Simulation summary

Task: estimate the r2SCAN meta-GGA result for the (112̄0) surface plane of Cu1 H6 Ir1 K2 (space group P3̄m1, No. 164) (11.3 Å film).
Answer: specific surface energy 0.4 J/m2

Task: estimate the r2SCAN meta-GGA result for O12 V1 Y6 (space group R3̄, No. 148).
Answer: DOS near EF (about ±0.4 eV) 0.384 states/eV per atom, spin polarisation near the Fermi level -37.94 % and largest local magnetic moment (spin contribution) 0.158 μB

Q: What does rev-vdW-DF2 give for an atomically thin sheet of Hg1 Se2 Sn1 (space group R3m, No. 160) (1 layer)?
A: The formation energy per atom is -0.1 eV per atom.

Task: estimate the vdW-DF3-opt1 result for neutral antisite Sn on the Ti sublattice (Sn_Ti) in C2 Sn2 Ti1 Zr3 (space group P3m1, No. 156) (32-atom cell, from the pure elements) (remark: doubtful: it includes the strain energy of another functional's geometry).
Answer: energy of formation 3.9 eV

Q: What does r2SCAN+D3(BJ) give for Sn replacing Bi (Sn_Bi) (site 1 of 4) in Bi1 Br1 (space group P1̄, No. 2) (1 in 16)?
A: The energy of substitution is 0.4 eV.

Task: estimate the SevenNet-l3i5 (machine-learned potential) result for a neutral F interstitial in Cs2IrF6 (space group Fm-3m) (36-atom cell, from the pure elements).
Answer: energy of formation -0.2 eV

Task: estimate the DFT (PBEsol) result for Hf2 O7 Sr3 (space group Ccce, No. 68).
Answer: formation energy per atom -3.3 eV per atom

Q: What does HSE06 hybrid DFT give for the (010) surface of PbSn5Te6 (space group C2/m) (20.1 Å film)?
A: The calculated band gap is 0.3 eV.

Q: What does r2SCAN meta-GGA give for Co4 Ir3 (space group I4/mmm, No. 139)?
A: The DOS near EF (about ±0.2 eV) is 1.083 states/eV per atom, the spin polarisation near the Fermi level is -48.06 % and the largest local magnetic moment (spin contribution) is 2.101 μB.

Q: What does HSE06 hybrid DFT give for the (100) surface plane of Fe1 Ir1 Si2 Y1 (space group I4̄m2, No. 119) (4.0 Å film)?
A: The DOS near EF (about ±0.2 eV) is 0.487 states/eV per atom, the spin polarisation near the Fermi level is -16.26 % and the largest local magnetic moment (spin contribution) is 3.039 μB.

Task: estimate the BLYP+D3(BJ) result for an atomically thin sheet of F1 I2 La1 (space group P6₃/mmc, No. 194) (2 layers).
Answer: calculated smallest direct gap 2.524 eV

Task: estimate the PBEsol+DMFT result for Heusler FeCo₂Ga.
Answer: largest screened d-shell local moment in the paramagnetic phase 2.581 μB and largest equal-time local magnetic moment of any d shell 2.787 μB

Q: What does r2SCAN meta-GGA give for neutral antisite In on the Ir sublattice (In_Ir) in In1 Ir1 Mg2 O6 (space group R3, No. 146) (40-atom cell) (remark: not the ground state)?
A: The calculated widest band gap in the vicinity of the Fermi level is 1.783 eV and the calculated energy of the lowest unoccupied state relative to the highest occupied state is 0.000 eV.

Task: estimate the HSE06 hybrid DFT result for the (112̄0) surface plane of Co3 Ru5 (space group P3m1, No. 156) (4.0 Å film) (remark: doubtful: the cells may be in different spin or electronic states, so their differences needn't come from the stated change).
Answer: DOS near EF (about ±0.2 eV) 0.389 states/eV per atom, spin polarisation near the Fermi level 9.74 % and largest local magnetic moment (spin contribution) 2.324 μB

Task: estimate the mBEEF result for Ge5 Sc10 Ta1 (space group C2/m, No. 12) (close pair).
Answer: DOS near EF (about ±0.4 eV) 0.760 states/eV per atom

Q: What does r2SCAN meta-GGA give for B1 PuS?
A: The magnetic moment per atom is 2.9 μ_B/atom.

Task: estimate the HSE06 hybrid DFT result for Sr2ScZrO6 (space group C2/m).
Answer: DOS near EF (about ±0.4 eV) 0.661 states/eV per atom

Task: estimate the r2SCAN+rVV10 result for Pd replacing Ca (Pd_Ca) in fluorite CaF₂ (1 in 8).
Answer: total spin magnetic moment of the cell 2 μB and largest local magnetic moment (spin contribution) 1.547 μB

Task: estimate the DFT (PBEsol) result for the (11-20) surface of LiTaO2 (space group P63/mmc) (5.8 Å film).
Answer: specific surface energy 2.4 J/m2

Q: What does r2SCAN+rVV10+SOC give for Hf substituting for V in NiV2Se6 (space group C2/m) (1 in 6) (remark: doubtful: it includes the strain energy of another functional's geometry)?
A: The energy of substitution is -1.4 eV.

Q: What does BEEF-vdW give for the (010) surface plane of Fe2 Pt5 Rh2 (space group Fmmm, No. 69) (11.4 Å film) (remark: doubtful: it includes the strain energy of another functional's geometry)?
A: The specific surface energy is 1.8 J/m2.

Q: What does BEEF-vdW give for As replacing S (As_S) (site 3 of 4) in Ca2 Ge1 S4 (space group P2₁, No. 4) (1 in 16)?
A: The total spin magnetic moment of the cell is 0.999 μB and the largest local magnetic moment (spin contribution) is 0.346 μB.

Q: What does DFT (PBEsol) give for the (010) surface plane of Mg2 O3 Zn1 (space group Ama2, No. 40) (11.9 Å film)?
A: The ionisation energy is 5.7 eV.

Experimentally, As4 Mg1 (P41212) has a formation enthalpy of -126 kJ/mol (298 K).
Q: What does WC give for As4 Mg1 (space group P2₁/c, No. 14)?
A: The formation energy per atom is -0.2 eV per atom.

Task: estimate the DFT (PBEsol) result for Co1 Ir1 Zn6 (space group Pmm2, No. 25).
Answer: DOS near EF (about ±0.4 eV) 0.429 states/eV per atom

Q: What does SCAN give for Ta replacing Nb (Ta_Nb) in B4 Nb1 Ti2 (space group Immm, No. 71) (1 in 5) (remark: doubtful: it includes the strain energy of another functional's geometry)?
A: The energy of substitution is 0.0 eV.

Task: estimate the DFT-LDA result for the (112̄0) surface plane of Pb2 S1 Te1 (space group R3m, No. 160) (6.4 Å film).
Answer: electron affinity χ 3.9 eV

Task: estimate the rev-vdW-DF2 result for In2 S3 Sb2 Te3 (space group Pm, No. 6).
Answer: formation energy per atom -0.3 eV per atom

Task: estimate the HSEsol result for the (100) surface plane of Ca2 Ir1 La1 (space group Pnma, No. 62) (7.5 Å film).
Answer: WF 2.6 eV

Task: estimate the optB88-vdW result for the (110) surface of AgInSn2 (space group P4/mmm) (11.7 Å film) (remark: doubtful: it includes the strain energy of another functional's geometry).
Answer: specific surface energy 0.5 J/m2

Task: estimate the r2SCAN meta-GGA result for neutral antisite Zr on the Ti sublattice (Zr_Ti) in C2 Ti3 Zr1 (space group P3̄m1, No. 164) (36-atom cell).
Answer: DOS near EF (about ±0.4 eV) 0.771 states/eV per atom

Task: estimate the HISS+SOC result for a neutral Ga vacancy defect (v_Ga) in Al1 Co1 Ga4 (space group I4/mcm, No. 140) (24-atom cell).
Answer: DOS near EF (about ±0.4 eV) 0.283 states/eV per atom